Simulation summary

r²SCAN run on monoclinic Cs4Cu3F10 in C2, No. 5 finished: pressure coefficient of the band gap dE_g/dP = -78.9 meV/GPa, calculated ∂E_g/∂(ln V) = 2.46 eV, calculated logarithmic volume derivative of the minimum direct bandgap = 2.43 eV, logarithmic volume derivative of the magnetic moment = 0.04, bulk modulus B = 31.2 GPa
r²SCAN run on tetragonal Mn6FeSnN2 in P4/mmm, No. 123 finished: B_0 = 125 GPa
r²SCAN run on tetragonal Ba2Pt3AuSi4 in P-4m2, No. 115 finished: volume = 20.0 Å³ per atom
r²SCAN run on orthorhombic Y2AlGe in Amm2, No. 38 finished: plasma energy = 2.38 eV, Fermi-surface rms average of v_F = 3.96 ×10⁵ m/s, bulk resistivity × electron mean free path = 36.6 ×10⁻¹⁶ Ω m², ω_p,min = 1.01 eV, highest plasma frequency ω_p in any direction = 3.81 eV, ρ_0λ along the best axis = 14.8 ×10⁻¹⁶ Ω m²
r²SCAN run on Mo2Cu3Ga8 in I-43d finished: average Bader charge of Mo = 0.12 e, average Bader charge of Cu = -0.28 e, average Bader charge of Ga = 0.07 e
r²SCAN + spin-orbit coupling run on tetragonal Ga2SeS2 in I41md, No. 109 finished: spin-orbit-induced spin splitting in the valence band = 0.00 meV, conduction band spin-splitting energy = 0.00 meV
r²SCAN+rVV10 run on La6AsSe3S2 in C2/m finished: formation energy from the elements = -2.28 eV/atom
r²SCAN+rVV10 run on triclinic C11H19NO6 in P-1, No. 2 finished: energy offset between the first and second valence bands = 0.00 eV